Computed values

YGaN₂ [P-4m2] / DFT-PBEsol / static permittivity 13